Cu3GeY (P4mm, no. 99), in the unit cell of YPt3Ge; GAM; N(E) within ~0.2 eV of EF 0.667 states/eV per atom
Cu4Hg (I4/m, no. 87), -2% uniaxial deformation along [110]; SG4; N(E) within ~0.2 eV of EF 0.286 states/eV per atom; strain-induced change in total energy 1.078 meV/atom; uniaxial stress (+ tensile, − compressive) -1.109 GPa
MoS4Ti (R3m, no. 160), -1.6% uniaxial deformation along [1-100]; HSE06+D3(BJ); N(E) within ~0.2 eV of EF 0.130 states/eV per atom; strain-induced change in total energy 2.744 meV/atom; uniaxial stress (+ tensile, − compressive) -3.243 GPa
Cd3S2Se (Immm, no. 71); LDA; N(E) within ~0.2 eV of EF 0.200 states/eV per atom
Ba2YO4 (I4/mmm), on the lattice of Ba2InO4; HSE06; N(E) within ~0.2 eV of EF 0.794 states/eV per atom
NiPTa (P-6m2, no. 187); PBEsol; N(E) within ~0.2 eV of EF 0.166 states/eV per atom; Fermi velocity averaged over the Fermi surface 3.517 10⁵ m/s; modulus of rigidity (Hill average) 117.7 GPa; isotropic Young's modulus in the Voigt–Reuss–Hill (VRH) scheme 304.4 GPa; elastic modulus C11 414.9 GPa; elastic modulus C12 220.3 GPa
ordered TaGe0.5Si1.5 (C2, no. 5); r2SCAN+rVV10; N(E) within ~0.2 eV of EF 0.248 states/eV per atom
Ga (gallium) (Cmcm, no. 63); LDA; N(E) within ~0.2 eV of EF 0.346 states/eV per atom; Fermi velocity averaged over the Fermi surface 14.10 10⁵ m/s
CN2VW2 (C2, no. 5), external pressure of 5 GPa; r2SCAN+rVV10; N(E) within ~0.2 eV of EF 0.336 states/eV per atom
CGe4 (R3m, no. 160), (0001) in-plane biaxial strain of +1%; r2SCAN+SOC; N(E) within ~0.2 eV of EF 0.087 states/eV per atom; strain-induced change in total energy 2.261 meV/atom; average of the two in-plane principal stresses (tension taken as positive) 1.939 GPa
CaZr2Ir2 (I4/mmm), +3% biaxial strain in the (001) plane; LDA; N(E) within ~0.2 eV of EF 0.773 states/eV per atom; strain-induced change in total energy 17.96 meV/atom; average of the two in-plane principal stresses (tension taken as positive) 4.524 GPa
HfN3NbTi (I4mm, no. 107); WC; N(E) within ~0.2 eV of EF 0.359 states/eV per atom